PBEsol run on HfV2N (space group P4/nmm) finished: density of states within about 0.2 eV of the Fermi energy = 0.822 states/eV per atom
r2SCAN+D3(BJ) run on BaIr (space group R-3m), at 8 GPa finished: density of states within about 0.2 eV of the Fermi energy = 0.625 states/eV per atom, avg. Fermi velocity v_F = 2.823 10⁵ m/s, maximum local spin moment = 0.000 μB